First-principles data

Formula	Symmetry	Case	Theory	Remark	Result
Ru2CuAl3	#123	-	r2SCAN	-	density of states within about 0.2 eV of the Fermi level 0.315 states/eV per atom
MnRu5Ga4	#123	(101) surface plane, 11.7 Å thick layer	PBEsol	-	density of states within about 0.2 eV of the Fermi level 0.831 states/eV per atom; spin polarisation near the Fermi level 15.93 %; largest spin moment on one atom 2.821 μB
Fe2Ir3Zn	#123	(110) surface plane, 5.7 Å thick layer	r2SCAN	-	density of states within about 0.2 eV of the Fermi level 1.095 states/eV per atom; spin polarisation near the Fermi level -25.81 %; largest spin moment on one atom 3.184 μB
YCuIn	#189	(10-10) surface plane, 12.9 Å thick layer	SG4	-	density of states within about 0.2 eV of the Fermi level 0.715 states/eV per atom
Al5S8	#216	(001) surface plane, 14.7 Å thick layer	HSE06	-	density of states within about 0.2 eV of the Fermi level 0.252 states/eV per atom
CrIr3	Pm-3m	(311) surface, 4.6 Å film	r2SCAN	doubtful	density of states within about 0.2 eV of the Fermi level 0.995 states/eV per atom; spin polarisation near the Fermi level 24.89 %; largest spin moment on one atom 3.204 μB
LaPdAuSn2	#129	-	r2SCAN	-	density of states within about 0.2 eV of the Fermi level 0.387 states/eV per atom
YGaI	P-3m1	-	rSCAN	-	density of states within about 0.2 eV of the Fermi level 0.208 states/eV per atom
Sr3In4Ge2	#12	(010) surface plane, 9.2 Å thick layer	WC	-	density of states within about 0.2 eV of the Fermi level 0.493 states/eV per atom
BaAg2	#191	(11-20) surface plane, 14.4 Å thick layer	r2SCAN	-	density of states within about 0.2 eV of the Fermi level 0.341 states/eV per atom
V2NAs	#194	(11-20) surface plane, 6.1 Å thick layer	PBEsol	-	density of states within about 0.2 eV of the Fermi level 1.027 states/eV per atom
ZrCoC	#189	-	PBEsol	-	density of states within about 0.2 eV of the Fermi level 0.617 states/eV per atom; spin polarisation near the Fermi level 19.63 %; shear modulus (Hill average) 98.58 GPa; Young's modulus (Hill average) 261.6 GPa; elastic constant C11 327.8 GPa; elastic constant C12 192.3 GPa